Calculated properties

crystal & space group & case & functional & remark & result \\
\hline
CuCl adsorbate on the Al termination of θ-CuAl$_2$(001) with an existing adlayer of 6.2 C$_2$H$_5$ per nm² & - & surface cell area 1.46 nm² & optB88-vdW//rev-vdW-DF2 & the same calculation in rev-vdW-DF2 missed its lab check on clean surfaces; the surface itself rearranges; an adsorbed state may be short-lived; the layer has a lower arrangement that the search missed & ΔE$_{ads}$ relative to the clean surface (positive = weaker adsorption) 0.83 eV \\
amorphous phase of WO$_3$ & - & reaction W-O + HF → W-F + H-O of one molecule with one W-O bond, at a typical W–O–W linkage of 109°, breaking bond 1.93 Å, target W bonded to 6 O, leaving O to 2 W & PBE0-D3(BJ) on r²SCAN+rVV10 geometries & barely checked against measurements; a learned potential made the glass; its cells are open ones, with large voids; probably about 0.2 eV too low, to judge by coupled cluster on molecules; the search is unsure in glasses with a metal; the attacked bond doesn't fully break & energy of the transition state with respect to the separated reactants (free molecule and glass) 0.59 eV; activation energy relative to the molecule's lowest-energy state next to the bond 0.98 eV \\
amorphous ternary oxide containing indium and zinc in a mole ratio of 2 to 1 & - & In atom (bonded to 5 O; to 6 O without the defect; 2.42 Å from the defect) at an O vacancy holding two H (charge +2; as one H on metal and a hydroxyl; the missing O was bonded to 4 In; nearest metals In at 1.9 Å, In at 2.4 Å, In at 2.5 Å, In at 2.9 Å and Zn at 3.5 Å) & r2SCAN & such values missed their lab check, which had only other elements; a learned potential made the glass & indium-115 quadrupolar coupling C_Q 171 MHz; quadrupole asymmetry parameter η 0.69 \\
Mo atom inserted into amorphous Al$_3$O$_3$N & - & charge state +4, E$_F$ at midgap, averaged over the lowest-energy site of each cell & HSE06 on r²SCAN geometries & not checked against measurements; a learned potential made the glass; the glass settled further in some cells & incorporation energy relative to an isolated Mo atom -1.13 eV \\
tetragonal HfO$_2$ & - & In at the Hf position (InHf) & DD-RSH-CAM & - & In dopant offset from the lattice site at q = +1 0.14 Å \\
clean GaAs(110) & - & C atom (bonded to 3 C) of intact adsorbed Pt(MeCp)Me3, coverage 0.74 × 10¹⁴ cm⁻² & PBEsol ΔSCF on r²SCAN+rVV10 geometries & not checked against measurements; partly dissociated, with a bond stretched by over 18% & core-level C 1s binding-energy shift (relative to C bonded to 3 C and Pt in gaseous Pt(MeCp)Me3) -1.38 eV \\
gaseous ZnCl2 & - & name: zinc dichloride & binary-encounter-Bethe (BEB) theory on Hartree-Fock orbitals with an ωB97M-V threshold & this method missed its lab check & maximum total electron-impact ionization cross section 8.82 Å² \\
gas-phase abstraction reaction of Cl atoms with Zn(CH$_3$)$_2$ to give Zn(CH$_2$)(CH$_3$) and HCl & - & - & r²SCAN-D4//ωB97X-D3(BJ) & the same calculation in ωB97M-V missed its lab check on activation energies; the saddle lies below the separated products & enthalpy barrier at 298 K with respect to the free reactants on the doublet potential energy surface -55.3 kJ/mol \\
aqueous-phase [Co(C$_2$H$_2$N$_3$)(C$_2$H$_3$N$_3$)(H$_2$O)$_4$]+ & - & octahedral, quartet, ligand bound by 2 ring N, protonated at ring N; ligand, in any protonation state: 1,2,4-triazole & ωB97M-V/SMD//B3LYP-D4 with no outer waters & - & lowest Wiberg bond order from Co to the ligand's ring N 0.21; highest Wiberg bond order from Co to the ligand's ring N 0.24; smallest Wiberg bond order among the Co–OH2 bonds 0.14; maximum Co–OH₂ Wiberg bond index 0.15 \\
(11$\bar{2}$6)[1$\bar{1}$00] symmetric tilt grain boundary in hcp Hf & - & - & r2SCAN & not checked against measurements; a lower structure may exist & W$_{sep}$ 3.47 J/m2 \\
4H-SiC & P63mc & Be on Si's site next to O on C's site, 4H polytype, charge 0, on the C site with 4 Si at 1.88 to 1.90 Å and the Si site with 4 C at 1.88 to 1.89 Å, atom: O with 3 Si at 1.86 Å, part of the defect & r2SCAN & - & ground-state q$_{Bader}$(O) -1.68 e \\
the reactant complex of the gas-phase abstraction Hf(N(CH3)2)3Cp + H → Hf(CH3NCH2)(N(CH3)2)2Cp + H2 & - & doublet & ωB97X-D3(BJ) & - & interatomic distance R(C-H) for the bond cleaved during the reaction 1.10 Å; bond order (Mayer) of the C–H bond broken on going from reactants to products 0.93; internuclear distance R(H–H) of the bond created by the reaction 2.66 Å; Mayer bond index for the H-H bond formed by the reaction 0.00 \\
wurtzite AlN & P63mc & Sc on Al's site next to a vacancy of Al, net spin 3 μB at charge 0 and 2 μB at charge -1 & HSE06 & the spin is unsure & ΔQ in the one-dimensional configuration coordinate diagram (0/-1) 1.66 amu^½ Å; largest atom displacement on changing charge state, 0/-1 0.17 Å \\
amorphous HfO$_2$/amorphous SiO$_2$ heterostructure & - & O atom (bonded to 2 Si at 1.67 to 1.71 Å and 1 Hf at 2.44 Å; 3.2 Å from the defect's centre; 1.5 Å into the amorphous SiO2 from the interface) at interstitial H (charge +1; 0.1 Å into the amorphous SiO2 from the interface) in a stack & r²SCAN ΔSCF on HSE06 geometries & atoms' shifts narrowly missed their lab check; one small model of the interface & O 1s core-level shift relative to the same atom in the defect-free structure 0.49 eV \\
gas-phase ion-pair formation e⁻ + AlMe2(NMe2) → AlMe2⁻ + NMe2⁺ (rearranged) + e⁻ & - & - & CCSD(T)//ωB97X-D3(BJ) & not checked against measurements & thermochemical threshold at 0 K 8.90 eV \\
Sc-doped rutile TiO$_2$ with 2 Sc replacing Ti and 1 O vacancy per 24 formula units & - & most stable configuration found, fully relaxed cell, P1 symmetry & PBEsol & not checked against measurements & frequency of the lowest optical mode at Γ in the 71-atom cell without LO-TO splitting 28 cm⁻¹; maximum zone-center optical frequency ω$_{max}$ for the 71-atom cell excluding LO-TO splitting 846 cm⁻¹ \\
tetragonal Ti$_2$N & P4$_2$/mnm & He at an interstitial site ($\mathrm{He_{i}}$), additional low-energy He_i geometry, neighbours Ti ×4 and N ×4, nearest pristine-lattice Ti site at 1.93 Å & r2SCAN & - & partial charge on helium from Bader analysis -0.18 e; helium atomic volume V from Bader partitioning 4.8 Å3 \\
subsurface interstitial O in stepped Ru(10$\bar{1}$5) & - & 15 O adatoms per cell (14.8 nm⁻²), the most weakly bound one moved to its preferred site between 2.15 and 4.3 Å deep while the rest remain adsorbed & r²SCAN+rVV10 on rescaled rev-vdW-DF2 geometries & the same calculation in rev-vdW-DF2 missed its lab check on pure metals & energy relative to adsorbed O 2.76 eV \\
amorphous oxide with a metal composition of In:Ga:Zn = 2:1:1 & - & O atom (bonded to 3 In; 2.97 Å from the defect) at an O vacancy (charge +2; the missing O was bonded to 2 In, 1 Ga and 1 Zn; nearest metals In at 2.1 Å, Ga at 2.4 Å, In at 2.7 Å, Zn at 2.7 Å and In at 3.5 Å) & r2SCAN & not checked against measurements; a learned potential made the glass; without the cell's charged background, about 0.2 eV higher per unit of positive charge; with the core hole its sign may differ & initial-state oxygen 1s core-electron binding energy minus its mean value in the film without defects -0.47 eV; initial-state O 1s core-level shift (CLS) from the same atom's binding energy in the pristine structure -0.05 eV \\
GaP & - & interstitial Ag diffusion, path: the lowest for long-range travel, charge +1 & r2SCAN & a rival form or path lies close; not checked against measurements & migration volume (positive if pressure raises the barrier) 3.2 Å3; rate of change of the diffusion barrier with equibiaxial tensile strain in the (001) plane -20 meV/%; minimum strain derivative of the migration barrier over orientations, uniaxial stress along [110] (tensile strain positive) -27 meV/%; max. dE_m/dε over orientations (uniaxial stress ∥ [110], tensile ε > 0) 8 meV/% \\
amorphous oxide with a metal composition of In:Ga:Zn = 3:1:1 & - & metal atom (of those within 4 Å) whose 1s level changes most at interstitial H (charge +1) & HSE06 ΔSCF on r²SCAN geometries & not checked against measurements; a learned potential made the glass; without the cell's charged background, about 0.2 eV higher per unit of positive charge & mean shift in Ga 2p core-electron binding energy (ΔCEBE) across 4 sites where the atom is gallium, measured from that element's average in the defect-free film 0.15 eV; Ga 2p XPS binding-energy shift from the element's average in the defect-free film (lowest of 4 sites occupied by Ga) -0.01 eV; Ga 2p BE shift vs. the defect-free film's Ga mean (highest of 4 sites occupied by Ga) 0.29 eV \\
the reaction Al(CH3)2Cl* → Al(CH3)2* + Cl* on Al-terminated γ-TiAl(110) precovered with 8.8 CH3 per nm² & - & 1.37 nm² cell & rev-vdW-DF2 & this method missed its lab check on clean surfaces' barriers; the surface itself rearranges; the layer rearranges into a lower form than its reference; an adsorbed state may be short-lived; the layer has a lower arrangement that the search missed; the barrier may be too high, as the path starts above the reactants' lowest state; the saddle has no imaginary mode on a rigid slab; counts from the reactant's rearranged layer; the top may be too high, as its layer is in a higher form than the reactant's; the search may have missed a lower arrangement of the layer; may include a further rebuilding of the surface; the layer is metastable & E$_a$ from the adsorbed reactant 1.27 eV \\
polar orthorhombic (Pca21) Hf0.5Zr0.5O2 with Gd on 12.5% of the cation sites and compensating vacancies on 3.12% of the O sites & - & clamped to the polar phase's (001) plane at +2% biaxial strain, in its own lowest orientation, one quasi-random Hf14Zr14Gd4O62 cell & r²SCAN+rVV10 & - & V/N$_{cation}$ 35.06 Å3; in-plane film stress, averaged over the two in-plane directions (tensile > 0) 4.9 GPa \\
Mg atom inserted into amorphous Na$_2$Si$_2$O$_5$ & - & charge state q = 0, lowest-energy site per supercell, averaged over supercells & r2SCAN & a learned potential made the glass & atoms-in-molecules (AIM) charge on Mg 1.75 e; total magnetisation 0.0 Bohr magnetons \\
Ge(100)-(2×1), with one SH and one H on each dimer, and every SH on the same side of the row & - & etch step (*Ge)2(*GeH)Ge(SH) + H2O(g) + H2O(g) → (*Ge)2Ge(OH)(SH) + *GeH2 + H2O(g) (H2O breaking the Ge-Ge dimer bond, with a second H2O as the proton's relay), at a site where one Ge atom starts bonded to S at 2.26, Ge at 2.45, Ge at 2.46, Ge at 2.50 Å, 1.28 nm² cell & r²SCAN+rVV10 & this method missed its lab check on barriers & E(TS) − E(adsorbed state) 1.46 eV; energy of the transition state relative to the isolated reactants 0.40 eV; reverse activation energy from the adsorbed products 0.84 eV; highest overall barrier between any state and a later state, with the desorption step counted 1.46 eV \\
cubic TiN & Fm$\bar{3}$m & cleavage fracture along a (100) sheet of B_i defects, 1 B per 4 primitive 2D cells (2.79 nm⁻²), neutral cell, cleavage plane between layers 2.12 Å apart, both faces expose Ti and N & PBEsol on rescaled r²SCAN geometries & not checked against measurements; may be of another magnetic state & relaxed ΔW$_{sep}$ per B atom (bulk-to-surface E$_{seg}$, negative if embrittling) -2.77 eV; relative shift of the relaxed separation work from the pure-crystal value -42.1 %; ideal work of separation to form two relaxed surfaces 1.724 J/m2 \\
rutile GeO$_2$ & P4$_2$/mnm & Pd at the Ge position (PdGe), charge -1, spin 1/2, about C2h symmetry, nucleus: Ge with 6 O at 1.87 to 1.92 Å, 3.42 Å from the atom with the most spin, mean of 2 alike & r²SCAN on HSE06 geometries & the isotropic part lacks core polarization & isotropic component of the germanium-73 hyperfine tensor -2.32 MHz; ⁷³Ge axial hyperfine parameter b (defined by A∥ = a + 2b) -0.07 MHz \\
amorphous oxide with a metal composition of In:Ga:Zn = 1:1:2 & - & O atom (bonded to 1 In and 2 Ga; 2.94 Å from the defect) at an O vacancy holding two H (charge +2; as one H on metal and a hydroxyl; the missing O was bonded to 1 Ga and 2 Zn; nearest metals Ga at 1.9 Å, Zn at 2.0 Å, Zn at 2.5 Å, Ga at 3.3 Å and Zn at 3.4 Å) & r2SCAN & such values missed their lab check; a learned potential made the glass & ¹⁷O quadrupolar coupling constant C_Q 6.14 MHz; quadrupole asymmetry parameter η 0.06 \\
aqueous Ti–N bond cleavage by H$_2$O$_2$ (O–O bond intact) in the TiF$_3$-NHTi(OH)$_3$ cluster model of an oxidized titanium nitride surface & - & 3 extra explicit H2O, [etchant] = 1 M, incoming ligand coordinates to the metal first & r²SCAN-D4/SMD//B3LYP-D4 & this method missed its lab check; includes the metal's uptake of water; the metal may hold too few waters; forms with a further bridge, which can be much lower, were left out & free energy of intermediate 3 with respect to the isolated reactants at 25 °C (bond not yet cleaved, metal bearing a new group other than water) -116.7 kJ/mol; TS4 Gibbs energy ΔG referenced to the separate reactants at 25 °C (Ti–N bond rupture) -99.1 kJ/mol; Gibbs free energy change from the separated reactants to the product complex at 25 °C -185.4 kJ/mol \\
clean wurtzite ZnO(10$\bar{1}$0) surface & - & ligand transfer O* + PF5 → O-PF4* + F*, which hands F to a top Zn atom (originally bonded to 3 O), 1.34 nm² surface cell & r²SCAN+rVV10 & not checked against measurements & adsorption energy of the reactant in the initial state, negative when bound -2.02 eV; ΔE from the separated reactants to the product -1.92 eV \\
the gas-phase ligand exchange SiH2ClCH2CH3 + Zn(C2H5)2 → SiH2(CH2CH3)2 + Zn(C2H5)Cl & - & - & ωB97X-D3(BJ) & - & d(Si–C) of the new bond in the first product 1.88 Å; BO_Mayer(Si–C) of the new bond in product 1 1.06; q$_{Hirshfeld}$(Si) in product 1 0.32 e; interatomic distance R(Zn-Cl) of the newly created bond in the second product 2.11 Å; Mayer bond order (MBO) of the newly formed Zn–Cl bond in the second product 1.02; Zn Hirshfeld charge (product 2) 0.50 e \\
breakup of surface-bound CH$_2$N into an adsorbed CH$_2$ fragment and one nitrogen adatom on the scandium/silicon-terminated (010) face of ScSi (c the shortest axis, b the longest) & - & - & optB88-vdW//rev-vdW-DF2 & not checked against measurements & surface reaction energy ΔE, each adsorbate in its own cell 0.16 eV \\